Computed values

| crystal | space group | system | functional | result |
|---|---|---|---|---|
| Sr₂V₂O₇ | C2/m, no. 12 | electrons as charge carriers | r²SCAN + spin-orbit coupling | Seebeck coefficient at 900 K (doping 1e+18 per cm³) -840 μV/K; Seebeck coefficient at 900 K (doping 1e+19 per cm³) -642 μV/K; Seebeck coefficient at 900 K (doping 1e+20 per cm³) -443 μV/K; Seebeck coefficient at 900 K (doping 1e+21 per cm³) -244 μV/K |
| ordered Mg₀.₅Hg₀.₅S | P3m1, no. 156 | p-type carriers | HSE06 + spin-orbit coupling | Seebeck coefficient at 900 K (doping 1e+18 per cm³) 718 μV/K; Seebeck coefficient at 900 K (doping 1e+19 per cm³) 520 μV/K; Seebeck coefficient at 900 K (doping 1e+20 per cm³) 322 μV/K; Seebeck coefficient at 900 K (doping 1e+21 per cm³) 134 μV/K |
| Al₂O₃ | C2/m, no. 12 | electrons as charge carriers | r²SCAN + spin-orbit coupling | Seebeck coefficient at 900 K (doping 1e+18 per cm³) -518 μV/K; Seebeck coefficient at 900 K (doping 1e+19 per cm³) -321 μV/K; Seebeck coefficient at 900 K (doping 1e+20 per cm³) -140 μV/K |
| CaSc2S4 | Pnma | holes | HSE06 + spin-orbit coupling | Seebeck coefficient at 900 K (doping 1e+18 per cm³) 647 μV/K; Seebeck coefficient at 900 K (doping 1e+19 per cm³) 450 μV/K; Seebeck coefficient at 900 K (doping 1e+20 per cm³) 258 μV/K; Seebeck coefficient at 900 K (doping 1e+21 per cm³) 112 μV/K |